ordered Ga0.5Al0.5N [P3m1], (11-20) in-plane biaxial strain of +0.75% | DFT (LDA) | cell volume per atom 10.8 A^3/atom
ZrMoN2 [P-3m1], P-3m1 ordered phase, 25% dissimilar pairs | DFT-r2SCAN | cell volume per atom 11.1 A^3/atom
ordered Mg0.6Zn0.4O [R-3m] | rigid-ion Morse (force field) | cell volume per atom 9.3 A^3/atom
Zr3Si3N8 [R-3m] | PET-OMAD-S (machine-learned potential) | cell volume per atom 10.8 A^3/atom